First-principles data

| crystal | symmetry | theory | Co²⁺ ⁴A_2 → ⁴T_1(F) transition energy [eV] | Co²⁺ ⁴A_2 → ⁴T_1(P) transition energy [eV] |
|---|---|---|---|---|
| AgMgInSe3 | Cm, monoclinic | NEVPT2 | 0.736 | 2.30 |
| Cd4BeTe5 | I-4 | NEVPT2 | 0.622 | 2.22 |
| chalcopyrite CdGeP2 | I-42d | NEVPT2 | 0.981 | 2.43 |
| CuZn2AlS4 | I-42m, tetragonal | NEVPT2 | 0.879 | 2.38 |
| chalcopyrite cadmium silicon arsenide | I-42d, tetragonal | NEVPT2 | 0.862 | 2.37 |
| Cd4TeSe3 | I-42m, tetragonal | NEVPT2 | 0.626 | 2.23 |
| Cs2ZnBr4 | Pnma | NEVPT2 | 0.724 | 2.31 |
| chalcopyrite zinc silicon phosphide | - | NEVPT2 | 1.15 | 2.50 |